Relaxed structures from a DFT study of a Si dangling bond (backed by three Si) near the interface of HfO2 on Si(001)

They can include metastable forms and reference structures, such as a clean host or a free molecule. Learned potentials proposed many of the starting structures, and made any amorphous part.

A reaction's end (FH5Hf39O90Si104), relaxed in r2SCAN:
239
Lattice="10.8885 0 0 0 10.8885 0 -0.3885 -0.5417 31.6355" pbc="T T T"
O 1.312 9.349 0.166
O 1.155 4.15 0.261
Si 7.622 8.41 0.39
Si 0.149 10.488 0.392
Si 5.342 10.731 0.424
Si 2.387 3.096 0.53
Si 10.85 5.215 0.63
Si 2.377 8.223 0.693
Si 5.774 5.023 0.756
Si 7.334 3.206 0.877
Si 1.219 1.329 1.666
Si 9.31 9.497 1.695
Si 6.483 1.322 1.912
Si 9.28 4.038 1.9
Si 3.928 4.129 1.942
Si 6.664 6.836 1.902
Si 3.908 9.519 1.876
Si 1.115 6.757 1.972
Si 7.997 -0.019 3.135
Si 10.703 2.618 3.132
Si 2.526 0.03 3.171
Si 5.255 8.152 3.239
Si 10.603 8.164 3.202
Si 5.167 2.682 3.31
Si 2.548 5.458 3.289
Si 8.017 5.481 3.28
Si 9.339 1.322 4.543
Si 1.159 4.022 4.537
Si 1.135 9.535 4.519
Si 6.644 9.524 4.547
Si 3.836 1.322 4.643
Si 6.601 4.081 4.579
Si 3.887 6.821 4.627
Si 9.355 6.809 4.649
Si 5.267 -0.029 5.928
Si 10.679 -0.024 5.925
Si 7.982 2.701 5.907
Si 10.73 5.408 5.931
Si 2.495 8.183 5.925
Si 2.493 2.705 5.964
Si 5.245 5.432 5.958
Si 7.965 8.169 5.952
Si 1.138 1.338 7.3
Si 6.62 1.343 7.292
Si 3.878 4.064 7.316
Si 9.344 4.061 7.272
Si 1.18 6.783 7.307
Si 6.611 6.803 7.299
Si 3.888 9.511 7.28
Si 9.332 9.512 7.315
Si 2.53 -0.014 8.626
Si 7.992 5.435 8.62
Si 5.234 8.145 8.649
Si 7.97 -0.018 8.675
Si 5.255 2.698 8.661
Si 10.687 2.71 8.653
Si 2.535 5.429 8.688
Si 10.691 8.138 8.664
Si 3.868 1.33 10.012
Si 9.342 1.357 10.018
Si 1.16 4.052 10.037
Si 6.639 4.089 9.981
Si 3.916 6.784 10.042
Si 9.335 6.763 10.026
Si 1.195 9.508 9.992
Si 6.583 9.499 10.023
Si 10.741 -0.001 11.341
Si 7.999 2.756 11.349
Si 5.209 -0.029 11.382
Si 2.525 2.685 11.398
Si 5.287 5.404 11.382
Si 10.703 5.417 11.407
Si 7.927 8.096 11.364
Si 2.545 8.157 11.37
Si 6.566 1.432 12.63
Si 9.339 9.499 12.589
Si 3.921 4.038 12.729
Si 1.226 6.774 12.728
Si 1.178 1.329 12.796
Si 9.349 4.064 12.796
Si 6.608 6.734 12.811
Si 3.867 9.49 12.791
Si 7.974 0.051 13.81
Si 10.674 8.151 13.96
Si 5.257 2.699 14.135
Si 2.633 5.419 14.1
Si 5.204 8.089 14.145
Si 2.529 -0.026 14.194
Si -0.141 2.731 14.172
Si 7.982 5.373 14.208
Si 6.673 9.595 15.151
Si 9.228 1.323 15.306
Si 9.459 6.765 15.415
Si 1.109 9.419 15.429
Si 1.302 4.093 15.519
Si 3.952 1.303 15.565
Si 6.584 4.023 15.609
Si 3.912 6.727 15.645
Si 8.102 8.341 16.431
Si 10.317 10.601 16.555
Si 5.544 -0.017 16.749
Si 0.33 5.866 16.722
Si 1.972 7.622 16.664
Si 7.67 2.293 16.794
Si 2.904 2.961 16.892
Si 5.136 5.203 17.106
O 9.169 9.485 17.194
O 6.624 1.107 17.331
O 6.965 7.645 17.32
O 4.022 4.017 17.569
O 10.583 0.421 18.017
H 8.369 2.839 17.983
O 4.995 9.883 17.955
H 2.149 8.056 18.068
O -0.018 5.411 18.232
O 2.348 2.315 18.286
O 5.73 5.75 18.533
Hf 5.972 7.989 19.035
Hf 9.226 10.219 19.304
O 7.719 8.967 19.397
Hf 0.993 1.387 19.459
O 1.67 10.284 19.53
O 3.906 7.876 19.569
Hf 3.674 9.987 19.695
O 10.572 2.829 19.779
O 8.572 6.136 19.837
O 8.082 0.887 19.875
O 4.329 1.049 19.924
O 5.975 3.002 20.019
Hf 10.111 4.847 19.972
Hf 3.942 3.155 20.201
O 10.116 8.73 20.294
Hf 6.829 4.942 20.439
O 2.484 4.545 20.479
O 5.491 9.711 20.608
O 8.502 3.763 20.656
O 6.517 7.117 20.746
O 10.486 0.365 20.776
Hf 6.244 0.882 20.765
O 4.818 5.046 21.05
O 2.089 1.958 21.064
Hf 3.339 6.604 21.13
Hf 8.386 7.837 21.163
Hf 9.208 1.995 21.378
O 0.353 5.268 21.539
Hf 0.86 9.567 21.467
O 1.525 7.634 21.569
O 2.952 10.056 21.624
O 7.63 9.882 21.872
O 7.305 1.929 22.177
O 4.059 2.862 22.235
Hf 1.666 3.8 22.28
O 4.42 7.66 22.322
O 9.146 6.338 22.406
O 6.906 4.926 22.489
O 5.246 0.447 22.635
O -0.221 2.818 22.55
Hf 3.201 0.851 22.739
Hf 5.705 9.099 22.746
O 10.194 8.727 22.842
O 3.043 5.425 22.925
Hf 0.169 6.757 22.994
O 1.082 -0.253 23.249
Hf 5.022 4.517 23.218
O 7.427 7.954 23.239
O 9.235 0.756 23.371
O 2.046 2.248 23.674
Hf 8.63 9.747 23.705
Hf 7.846 6 24.007
Hf 0.213 1.47 24.077
Hf 6.79 1.478 24.09
O 0.876 5.034 24.053
O 1.648 7.722 24.336
O 5.994 3.242 24.417
O 6.692 10.345 24.424
O 3.308 -0.266 24.488
O 5.738 5.988 24.501
O 4.981 8.579 24.748
O 9.949 6.65 24.833
Hf 2.632 5.987 24.944
O 3.678 4.236 25.076
O 8.566 4.413 25.198
Hf 1.667 9.565 25.259
O 0.263 2.855 25.526
O 5.143 1.316 25.571
O 8.032 1.514 25.73
O 8.884 9.601 25.694
O 0.735 0.39 25.782
Hf 10.534 4.796 25.761
O 7.666 7.027 25.838
Hf 4.789 10.262 25.895
Hf 5.689 7.243 26.092
Hf 4.414 2.986 26.384
O 1.426 5.655 26.541
O 3.677 6.82 26.486
Hf 9.422 7.757 26.569
O 0.362 8.696 26.731
Hf 7.815 3.289 26.826
O 3.059 9.466 26.779
O 5.957 4.2 26.887
O 6.245 9.182 27.036
Hf 8.032 -0.14 27.284
Hf 0.506 1.821 27.34
O 2.537 2.686 27.307
O 9.79 3.366 27.351
O 9.909 5.975 27.509
O 9.838 0.489 27.85
O 4.504 0.307 27.922
O 7.093 1.689 27.954
Hf 2.345 6.67 28.117
O 6.137 6.727 28.114
O 8.913 8.89 28.209
O 1.448 0.217 28.544
O 4.737 2.949 28.727
O 7.841 4.318 28.727
O 3.701 5.306 28.694
Hf -0.054 9.714 28.682
Hf 3.142 9.938 28.796
Hf 5.876 4.88 28.878
Hf 10.111 4.606 29.016
O 1.656 8.461 29.002
O 0.588 2.976 29.055
Hf 2.549 3.618 29.126
O 6.958 -0.444 29.164
O 1.221 5.363 29.174
Hf 6.378 8.482 29.16
Hf 5.674 1.173 29.262
O 4.401 8.453 29.25
H 9.698 2.115 30.309
H 8.995 2.355 30.256
O 7.473 7.372 30.505
O 10.213 10.246 30.507
O 4.435 -0.009 30.642
O 2.785 2.464 30.747
F 6.885 2.2 30.85
O 5.394 4.807 30.808
O 9.779 5.167 30.895
H 2.644 6.997 31.179
O 6.09 9.059 31.6

A reaction's end (FH5Hf39O90Si104), relaxed in r2SCAN:
239
Lattice="10.8885 0 0 0 10.8885 0 -0.3885 -0.5417 31.6355" pbc="T T T"
O 1.193 4.246 0.2
O 1.335 9.383 0.177
Si 7.623 8.39 0.391
Si 0.153 10.505 0.395
Si 5.348 10.718 0.43
Si 2.377 3.145 0.51
Si 0.019 5.337 0.611
Si 7.393 3.217 0.724
Si 5.772 5.011 0.72
Si 2.387 8.247 0.712
Si 1.212 1.373 1.645
Si 9.314 9.503 1.685
Si 6.508 1.368 1.837
Si 9.298 4.11 1.814
Si 3.935 4.142 1.936
Si 6.664 6.82 1.896
Si 3.915 9.539 1.891
Si 1.156 6.795 2.029
Si 7.999 0.014 3.097
Si 10.695 2.676 3.088
Si 2.527 0.071 3.158
Si 5.269 8.16 3.235
Si 10.611 8.196 3.214
Si 5.189 2.688 3.278
Si 2.586 5.478 3.309
Si 8.044 5.493 3.261
Si 9.345 1.359 4.507
Si 1.165 4.045 4.523
Si 1.145 9.572 4.515
Si 6.657 9.551 4.525
Si 3.852 1.348 4.626
Si 6.619 4.093 4.555
Si 3.912 6.844 4.642
Si 9.36 6.83 4.642
Si 5.275 -0.011 5.913
Si 10.684 0.015 5.907
Si 2.503 2.727 5.949
Si 7.991 2.72 5.893
Si 10.739 5.43 5.922
Si 2.504 8.21 5.919
Si 7.974 8.197 5.94
Si 5.271 5.445 5.952
Si 1.149 1.362 7.29
Si 6.629 1.36 7.279
Si 3.89 4.084 7.304
Si 9.353 4.078 7.262
Si 1.189 6.805 7.298
Si 6.628 6.824 7.293
Si 3.899 9.532 7.274
Si 9.343 9.54 7.3
Si 2.538 0.006 8.619
Si 10.697 2.73 8.646
Si 8.005 5.454 8.614
Si 5.243 8.161 8.642
Si 7.977 0.001 8.667
Si 5.263 2.714 8.651
Si 2.546 5.449 8.678
Si 10.699 8.162 8.653
Si 3.877 1.348 10.006
Si 9.351 1.374 10.011
Si 1.17 4.071 10.03
Si 6.648 4.106 9.972
Si 3.924 6.8 10.036
Si 9.347 6.783 10.019
Si 1.204 9.525 9.986
Si 6.592 9.515 10.016
Si 10.748 0.014 11.336
Si 8.006 2.771 11.343
Si 5.216 -0.014 11.377
Si 2.532 2.701 11.393
Si 5.295 5.418 11.376
Si 10.713 5.434 11.403
Si 7.935 8.111 11.358
Si 2.552 8.173 11.365
Si 6.574 1.446 12.626
Si 9.347 9.513 12.586
Si 3.929 4.052 12.726
Si 1.235 6.788 12.727
Si 1.185 1.343 12.792
Si 9.357 4.078 12.791
Si 6.615 6.747 12.806
Si 3.874 9.504 12.788
Si 7.981 0.063 13.809
Si 10.68 8.162 13.958
Si 5.262 2.71 14.134
Si 2.641 5.431 14.1
Si 5.21 8.1 14.143
Si 2.534 -0.014 14.192
Si -0.134 2.744 14.17
Si 7.989 5.385 14.205
Si 6.679 9.606 15.149
Si 9.235 1.333 15.307
Si 9.466 6.774 15.413
Si 1.115 9.43 15.429
Si 1.31 4.103 15.521
Si 3.958 1.313 15.568
Si 6.591 4.032 15.607
Si 3.92 6.737 15.648
Si 8.106 8.348 16.428
Si 10.321 -0.281 16.556
Si 0.336 5.874 16.724
Si 1.978 7.632 16.665
Si 5.551 -0.01 16.75
Si 7.676 2.301 16.794
Si 2.91 2.97 16.897
Si 5.145 5.21 17.11
O 9.172 9.491 17.196
O 6.628 1.117 17.334
O 6.968 7.65 17.317
O 4.031 4.024 17.58
O 10.587 0.421 18.023
H 8.369 2.849 17.986
O 5.005 9.889 17.959
H 2.155 8.068 18.068
O -0.012 5.414 18.234
O 2.355 2.327 18.297
O 5.744 5.753 18.539
Hf 5.986 7.987 19.038
Hf 9.231 10.214 19.309
O 7.733 8.952 19.4
Hf 0.999 1.38 19.46
O 1.679 10.281 19.534
O 3.918 7.879 19.572
Hf 3.683 9.985 19.696
O 10.576 2.821 19.784
O 8.58 6.127 19.847
O 8.08 0.878 19.881
O 4.322 1.052 19.924
O 5.972 2.998 20.027
Hf 10.119 4.839 19.972
Hf 3.932 3.158 20.191
O 10.128 8.724 20.297
Hf 6.838 4.942 20.446
O 2.481 4.547 20.48
O 5.506 9.723 20.61
O 8.506 3.754 20.653
O 10.49 0.359 20.779
Hf 6.238 0.904 20.759
O 6.528 7.117 20.758
O 4.82 5.047 21.048
O 2.084 1.954 21.071
Hf 3.339 6.607 21.128
Hf 8.402 7.834 21.177
Hf 9.216 1.988 21.379
Hf 0.866 9.556 21.472
O 0.352 5.252 21.551
O 1.526 7.621 21.571
O 2.96 10.049 21.627
O 7.664 9.843 21.877
O 7.312 1.927 22.179
O 4.043 2.869 22.23
Hf 1.671 3.791 22.289
O 4.429 7.656 22.323
O 9.151 6.322 22.421
O 6.911 4.906 22.498
O 5.252 0.451 22.639
O -0.219 2.805 22.56
Hf 3.2 0.843 22.744
Hf 5.729 9.089 22.734
O 10.206 8.705 22.849
O 3.035 5.434 22.918
Hf 0.171 6.736 23.007
O 1.086 -0.254 23.246
Hf 5.014 4.521 23.203
O 7.437 7.932 23.26
O 9.231 0.743 23.393
O 2.048 2.241 23.69
Hf 8.646 9.722 23.73
Hf 7.859 5.978 24.02
Hf 0.215 1.46 24.086
Hf 6.798 1.451 24.081
O 0.878 5.015 24.078
O 1.647 7.717 24.332
O 5.934 3.2 24.411
O 6.717 10.329 24.403
O 3.312 -0.269 24.498
O 5.756 5.97 24.505
O 5 8.58 24.742
Hf 2.621 5.987 24.937
O 9.955 6.618 24.862
O 3.685 4.254 25.042
O 8.569 4.375 25.214
Hf 1.673 9.551 25.273
O 5.193 1.273 25.603
O 0.242 2.832 25.561
O 8.03 1.498 25.743
O 8.889 9.563 25.718
O 0.736 0.364 25.778
Hf 10.529 4.777 25.818
O 7.681 7.001 25.854
Hf 4.786 10.239 25.909
Hf 5.706 7.24 26.078
Hf 4.465 2.993 26.303
O 3.68 6.844 26.461
O 1.43 5.661 26.555
Hf 9.439 7.703 26.615
O 0.378 8.654 26.743
Hf 7.853 3.22 26.826
O 3.061 9.468 26.797
O 6.007 4.161 26.898
O 6.257 9.174 27.043
Hf 8.045 -0.193 27.317
O 2.635 2.624 27.253
Hf 0.52 1.782 27.35
O 9.781 3.382 27.428
O 9.923 5.934 27.579
O 9.857 0.461 27.843
O 4.535 0.269 27.956
O 7.14 1.651 28.012
Hf 2.359 6.683 28.092
O 6.161 6.711 28.095
O 8.922 8.873 28.228
O 1.466 0.188 28.546
O 3.737 5.258 28.524
Hf -0.047 9.695 28.704
O 4.784 2.917 28.79
O 7.706 4.225 28.847
Hf 3.148 9.915 28.836
Hf 5.732 4.913 28.874
O 0.745 2.934 28.996
O 1.658 8.441 29.017
Hf 2.661 3.548 29.088
O 6.968 -0.487 29.202
Hf 10.327 4.562 29.167
O 1.38 5.319 29.221
O 4.373 8.372 29.216
Hf 6.362 8.451 29.18
Hf 5.686 1.125 29.28
H 8.084 3.613 29.532
F 9.361 3.065 30.194
O 7.453 7.34 30.504
O 10.212 10.237 30.506
O 4.416 -0.07 30.624
O 2.822 2.45 30.758
O 5.264 4.906 30.794
H 7.084 2.274 30.877
O 9.998 5.521 30.904
H 2.647 7.009 31.202
O 6.076 9.028 31.586

A reaction's end (FH5Hf39O90Si104), relaxed in r2SCAN:
239
Lattice="10.8885 0 0 0 10.8885 0 -0.3885 -0.5417 31.6355" pbc="T T T"
O 1.337 9.359 0.177
O 1.168 4.158 0.275
Si 7.636 8.376 0.36
Si 0.159 10.483 0.398
Si 5.321 10.665 0.409
Si 2.373 3.082 0.536
Si 10.857 5.212 0.644
Si 5.865 4.978 0.748
Si 2.392 8.22 0.693
Si 7.486 3.173 0.83
Si 1.232 1.314 1.682
Si 9.321 9.473 1.679
Si 6.527 1.303 1.84
Si 3.975 4.107 1.908
Si 6.704 6.81 1.897
Si 3.923 9.487 1.903
Si 9.337 4.032 1.955
Si 1.138 6.749 1.969
Si 8.01 -0.038 3.111
Si 2.548 0.016 3.18
Si 10.745 2.6 3.165
Si 5.288 8.12 3.241
Si 10.622 8.152 3.196
Si 5.212 2.652 3.268
Si 2.587 5.436 3.265
Si 8.048 5.472 3.3
Si 9.352 1.296 4.537
Si 1.206 4.012 4.542
Si 1.152 9.52 4.519
Si 6.671 9.507 4.54
Si 3.879 1.312 4.628
Si 6.623 4.056 4.568
Si 3.912 6.795 4.623
Si 9.387 6.801 4.657
Si 5.295 -0.045 5.922
Si 10.696 -0.041 5.926
Si 8.003 2.683 5.902
Si 10.763 5.396 5.931
Si 2.518 8.164 5.917
Si 2.536 2.69 5.962
Si 5.269 5.407 5.954
Si 7.992 8.16 5.954
Si 1.164 1.326 7.289
Si 6.643 1.327 7.291
Si 3.907 4.049 7.322
Si 9.369 4.046 7.265
Si 1.206 6.771 7.309
Si 6.634 6.787 7.292
Si 3.91 9.496 7.272
Si 9.354 9.499 7.321
Si 2.551 -0.028 8.62
Si 10.712 2.697 8.647
Si 8.015 5.421 8.615
Si 5.255 8.13 8.643
Si 7.991 -0.029 8.678
Si 5.281 2.682 8.665
Si 2.559 5.416 8.69
Si 10.714 8.125 8.666
Si 3.887 1.317 10.01
Si 9.365 1.348 10.017
Si 1.179 4.04 10.036
Si 6.663 4.078 9.981
Si 3.937 6.773 10.041
Si 9.355 6.75 10.024
Si 1.216 9.497 9.991
Si 6.601 9.486 10.021
Si -0.128 -0.011 11.34
Si 8.021 2.746 11.35
Si 5.227 -0.041 11.382
Si 2.544 2.673 11.396
Si 5.308 5.394 11.381
Si 10.722 5.406 11.407
Si 2.565 8.148 11.37
Si 7.945 8.084 11.361
Si 6.582 1.423 12.628
Si 9.355 9.49 12.587
Si 3.938 4.029 12.727
Si 1.242 6.767 12.727
Si 1.196 1.32 12.797
Si 9.367 4.056 12.798
Si 6.626 6.725 12.811
Si 3.884 9.481 12.793
Si 7.989 0.041 13.81
Si 10.69 8.144 13.961
Si 5.273 2.692 14.135
Si 2.647 5.411 14.098
Si 5.221 8.081 14.146
Si 2.545 -0.034 14.196
Si -0.124 2.723 14.172
Si 7.998 5.366 14.21
Si 6.686 9.59 15.154
Si 9.241 1.316 15.304
Si 9.471 6.762 15.416
Si 1.121 9.415 15.433
Si 1.314 4.088 15.519
Si 3.965 1.3 15.567
Si 6.597 4.019 15.61
Si 3.924 6.721 15.643
Si 8.114 8.338 16.436
Si 10.328 10.597 16.56
Si 0.34 5.862 16.724
Si 1.985 7.616 16.664
Si 5.556 -0.02 16.752
Si 7.685 2.289 16.792
Si 2.913 2.958 16.893
Si 5.144 5.2 17.107
O 9.181 9.481 17.2
O 6.639 1.103 17.33
O 6.977 7.643 17.325
O 4.031 4.014 17.569
O 10.587 0.425 18.02
H 8.386 2.834 17.98
O 5.004 9.885 17.961
H 2.167 8.049 18.068
O -0.013 5.413 18.233
O 2.349 2.317 18.285
O 5.732 5.753 18.534
Hf 5.973 7.996 19.034
Hf 9.226 10.231 19.308
O 7.715 8.98 19.399
Hf 0.993 1.398 19.463
O 1.672 10.294 19.538
O 3.908 7.887 19.575
Hf 3.676 9.998 19.704
O 10.572 2.839 19.78
O 8.575 6.147 19.841
O 8.083 0.9 19.878
O 4.332 1.06 19.925
O 5.976 3.013 20.027
Hf 10.113 4.858 19.977
Hf 3.943 3.166 20.208
O 10.113 8.743 20.302
Hf 6.829 4.952 20.445
O 2.484 4.556 20.483
O 5.49 9.724 20.62
O 8.504 3.775 20.662
O 6.516 7.124 20.743
O 10.485 0.377 20.779
Hf 6.247 0.891 20.772
O 2.088 1.969 21.068
O 4.817 5.058 21.055
Hf 3.341 6.618 21.139
Hf 8.381 7.849 21.166
Hf 9.208 2.006 21.383
O 0.354 5.284 21.544
Hf 0.861 9.583 21.475
O 1.527 7.65 21.575
O 2.954 10.069 21.632
O 7.629 9.903 21.876
O 7.305 1.939 22.184
O 4.053 2.877 22.241
Hf 1.667 3.816 22.285
O 4.423 7.672 22.33
O 9.147 6.356 22.409
O 6.905 4.939 22.495
O 5.241 0.465 22.644
O -0.221 2.834 22.551
Hf 3.194 0.866 22.748
Hf 5.702 9.119 22.756
O 3.04 5.439 22.933
O 10.198 8.746 22.853
Hf 0.171 6.775 22.999
Hf 5.019 4.53 23.226
O 7.423 7.969 23.234
O 1.085 -0.228 23.25
O 9.235 0.772 23.377
O 2.043 2.269 23.683
Hf 8.628 9.764 23.708
Hf 7.846 6.017 24.008
Hf 0.21 1.491 24.082
Hf 6.778 1.485 24.094
O 0.873 5.052 24.061
O 1.648 7.741 24.344
O 5.981 3.246 24.417
O 6.689 10.354 24.424
O 3.302 -0.245 24.499
O 5.738 6.001 24.505
O 9.946 6.67 24.836
O 4.973 8.6 24.758
Hf 2.627 6.003 24.957
O 3.674 4.254 25.093
O 8.559 4.433 25.203
Hf 1.657 9.586 25.27
O 0.249 2.874 25.531
O 5.135 1.326 25.599
O 8.016 1.523 25.74
O 8.871 9.627 25.7
O 0.717 0.41 25.789
Hf 10.533 4.823 25.768
O 7.663 7.056 25.829
Hf 4.767 10.273 25.918
Hf 5.687 7.258 26.09
Hf 4.397 2.994 26.403
O 3.681 6.834 26.494
O 1.426 5.686 26.556
Hf 9.416 7.783 26.569
O 0.352 8.723 26.733
Hf 7.809 3.295 26.82
O 3.041 9.494 26.79
O 5.954 4.201 26.883
O 6.234 9.194 27.052
Hf 8.014 -0.138 27.301
Hf 0.474 1.837 27.348
O 2.494 2.717 27.315
O 9.78 3.397 27.345
O 9.894 6.004 27.506
O 9.814 0.513 27.863
O 4.503 0.314 27.965
O 7.075 1.694 27.971
Hf 2.379 6.714 28.139
O 6.146 6.724 28.104
O 8.906 8.914 28.209
O 1.437 0.235 28.54
O 4.716 2.955 28.704
O 7.842 4.327 28.722
O 3.694 5.313 28.719
Hf -0.065 9.734 28.685
Hf 3.126 9.952 28.839
Hf 5.873 4.881 28.868
Hf 10.083 4.641 29.012
O 1.627 8.483 29.022
O 0.522 2.998 29.082
Hf 2.49 3.65 29.114
O 6.927 -0.451 29.194
O 1.209 5.393 29.168
O 4.329 8.367 29.161
Hf 6.323 8.474 29.161
Hf 5.682 1.187 29.292
O 7.475 7.356 30.469
O 10.218 10.25 30.519
O 4.346 -0.162 30.613
O 2.707 2.431 30.71
F 7.276 2.194 30.832
O 5.442 4.783 30.805
O 9.759 5.136 30.913
H 4.423 2.199 30.972
H 5.134 2.121 31.249
H 2.661 7.005 31.174
O 6.057 8.986 31.568

A reaction's end (FH5Hf39O90Si104), relaxed in r2SCAN:
239
Lattice="10.8885 0 0 0 10.8885 0 -0.3885 -0.5417 31.6355" pbc="T T T"
O 6.653 9.65 0.022
O 1.477 9.422 0.14
O 1.328 4.291 0.189
Si 7.755 8.418 0.396
Si 0.268 10.512 0.385
Si 2.494 3.176 0.582
Si 0.141 5.364 0.634
Si 5.582 10.814 0.562
Si 5.913 4.99 0.744
Si 2.525 8.29 0.706
Si 7.544 3.215 0.754
Si 1.31 1.388 1.66
Si 9.454 9.504 1.707
Si 9.428 4.128 1.847
Si 6.778 6.836 1.89
Si 4.058 9.578 1.891
Si 6.707 1.413 1.977
Si 4.071 4.157 1.984
Si 1.296 6.828 2.032
Si 10.805 2.685 3.12
Si 8.164 0.011 3.167
Si 2.639 0.08 3.165
Si 5.379 8.173 3.24
Si 10.738 8.201 3.235
Si 5.312 2.71 3.343
Si 2.704 5.5 3.331
Si 8.152 5.514 3.273
Si 1.273 4.064 4.54
Si 1.255 9.589 4.534
Si 6.765 9.555 4.546
Si 3.948 1.359 4.649
Si 9.475 1.371 4.562
Si 6.73 4.127 4.592
Si 9.462 6.846 4.659
Si 4.024 6.868 4.663
Si 5.367 -0.009 5.928
Si 10.798 0.021 5.946
Si 8.087 2.729 5.918
Si -0.06 5.437 5.936
Si 2.601 8.22 5.937
Si 2.595 2.737 5.969
Si 5.367 5.465 5.981
Si 8.068 8.201 5.962
Si 1.243 1.378 7.32
Si 6.709 1.37 7.293
Si 3.975 4.098 7.321
Si 9.44 4.09 7.283
Si 1.271 6.816 7.31
Si 6.714 6.84 7.321
Si 3.985 9.544 7.294
Si 9.427 9.551 7.319
Si 2.617 0.011 8.64
Si 8.079 5.456 8.633
Si 8.047 0.005 8.68
Si 5.334 2.717 8.665
Si 10.77 2.736 8.666
Si 2.615 5.454 8.691
Si 5.315 8.169 8.662
Si 10.77 8.163 8.667
Si 3.941 1.357 10.023
Si 9.41 1.383 10.023
Si 1.232 4.081 10.046
Si 6.709 4.112 9.985
Si 3.984 6.808 10.048
Si 9.409 6.79 10.035
Si 1.264 9.533 9.996
Si 6.653 9.526 10.033
Si -0.093 0.015 11.343
Si 5.265 -0.013 11.393
Si 2.583 2.702 11.405
Si 8.053 2.77 11.355
Si -0.127 5.434 11.417
Si 5.343 5.418 11.384
Si 7.984 8.11 11.369
Si 2.598 8.173 11.374
Si 6.609 1.451 12.637
Si 9.386 9.519 12.59
Si 3.969 4.057 12.736
Si 1.273 6.794 12.737
Si 1.224 1.346 12.799
Si 9.393 4.079 12.799
Si 6.653 6.748 12.813
Si 3.909 9.506 12.797
Si 8.004 0.057 13.812
Si 10.706 8.165 13.962
Si 5.288 2.708 14.144
Si 2.666 5.428 14.105
Si 5.232 8.092 14.145
Si 2.557 -0.017 14.199
Si -0.109 2.737 14.174
Si 8.011 5.377 14.21
Si 6.687 9.606 15.149
Si 9.248 1.332 15.304
Si 9.476 6.779 15.407
Si 1.128 9.433 15.438
Si 1.32 4.106 15.519
Si 3.969 1.316 15.573
Si 6.606 4.03 15.62
Si 3.932 6.736 15.651
Si 8.097 8.335 16.427
Si 10.311 10.596 16.552
Si 5.55 -0.014 16.75
Si 0.338 5.878 16.715
Si 1.985 7.629 16.663
Si 7.685 2.292 16.795
Si 2.902 2.966 16.898
Si 5.137 5.2 17.108
O 9.162 9.479 17.194
O 6.64 1.102 17.332
O 6.957 7.639 17.315
O 4.022 4.017 17.592
O 10.542 0.427 18.016
H 8.381 2.828 17.99
O 4.984 9.885 17.953
H 2.147 8.064 18.067
O -0.039 5.424 18.221
O 2.33 2.332 18.3
O 5.722 5.753 18.54
Hf 5.938 7.986 19.018
Hf 9.174 10.221 19.29
Hf 0.94 1.384 19.44
O 7.67 8.967 19.395
O 1.62 10.278 19.517
O 3.865 7.87 19.552
Hf 3.626 9.979 19.677
O 10.511 2.822 19.751
O 8.523 6.139 19.829
O 8.017 0.877 19.877
O 4.261 1.047 19.917
Hf 10.056 4.841 19.935
O 5.907 2.998 20.026
Hf 3.866 3.158 20.154
O 10.064 8.726 20.272
Hf 6.768 4.947 20.436
O 2.406 4.543 20.452
O 8.438 3.761 20.624
O 5.431 9.714 20.604
O 10.428 0.361 20.767
Hf 6.173 0.898 20.767
O 6.467 7.126 20.751
O 4.744 5.049 21.019
O 2.009 1.944 21.055
Hf 3.259 6.595 21.095
Hf 8.343 7.828 21.16
Hf 9.136 1.998 21.346
Hf 0.801 9.547 21.44
O 0.274 5.247 21.52
O 1.445 7.614 21.545
O 2.893 10.048 21.611
O 7.563 9.863 21.871
O 7.25 1.936 22.178
O 3.947 2.878 22.199
Hf 1.599 3.782 22.262
O 4.346 7.638 22.295
O 9.056 6.306 22.406
O 10.596 2.798 22.523
O 6.825 4.906 22.49
O 5.181 0.466 22.62
Hf 3.145 0.856 22.711
Hf 5.638 9.071 22.71
O 10.098 8.693 22.815
O 2.951 5.422 22.897
Hf 0.08 6.716 22.98
O 1 -0.305 23.242
Hf 4.926 4.515 23.183
O 7.352 7.934 23.245
O 9.134 0.749 23.39
O 1.962 2.229 23.667
Hf 8.552 9.725 23.689
Hf 0.128 1.449 24.039
O 0.781 4.998 24.044
Hf 7.752 5.979 24.02
Hf 6.766 1.48 24.106
O 1.57 7.691 24.296
O 5.816 3.177 24.362
O 6.592 10.344 24.403
O 3.258 -0.236 24.475
O 5.644 5.95 24.507
O 4.909 8.531 24.711
O 9.843 6.612 24.819
Hf 2.544 5.957 24.916
O 3.577 4.213 25.041
Hf 1.605 9.538 25.185
O 8.454 4.388 25.26
O 0.059 2.805 25.51
O 0.69 0.373 25.735
O 5.176 1.285 25.66
O 8.762 9.628 25.682
O 7.963 1.538 25.787
Hf 10.429 4.77 25.798
O 7.552 7.013 25.844
Hf 4.783 10.229 25.836
Hf 5.572 7.214 26.104
Hf 4.37 2.971 26.327
O 1.301 5.602 26.474
O 3.564 6.706 26.529
Hf 9.326 7.775 26.512
O 0.269 8.71 26.633
O 3.056 9.325 26.656
Hf 7.81 3.286 26.94
O 5.919 4.147 26.875
O 6.139 9.144 27.033
Hf 7.982 -0.11 27.309
Hf 0.474 1.737 27.27
O 2.451 2.639 27.26
O 9.84 3.438 27.514
O 9.802 6.062 27.518
O 9.806 0.447 27.848
O 4.41 0.238 27.951
O 7.121 1.735 28.084
Hf 2.127 6.434 28.109
O 5.962 6.738 28.144
O 8.836 8.875 28.189
O 1.426 0.009 28.385
Hf 3.057 9.729 28.598
O 4.652 2.911 28.681
O 7.718 4.482 28.732
Hf -0.125 9.632 28.66
O 3.569 5.234 28.774
Hf 5.695 4.886 28.865
O 1.566 8.252 28.904
O 1.048 4.987 29.039
O 6.913 -0.451 29.118
O 0.783 2.339 29.221
Hf 2.534 3.446 29.155
Hf 9.728 4.811 29.176
Hf 6.372 8.478 29.194
Hf 5.575 1.119 29.264
O 4.435 8.596 29.466
H 0.003 2.453 29.81
F 9.546 3.084 30.212
O 7.533 7.38 30.491
O 10.273 10.206 30.499
O 2.944 2.468 30.834
O 5.404 4.822 30.802
O 4.736 0.221 30.873
H 7.241 2.27 30.923
O 10.001 5.596 30.994
H 2.749 7.023 31.191
